{"formula": "trigonal ordered Ge₀.₅Si₀.₅O₂", "sg": "P3₁21", "xc": "DFT (r2SCAN)", "modulus of rigidity (G) [GPa]": 35.3, "elastic modulus [GPa]": 83.0, "Poisson's ratio σ": 0.18, "calculated density [g/cm3]": 3.50, "bulk modulus (K) [GPa]": 42.0, "elastic anisotropy index Aᵁ": 0.58}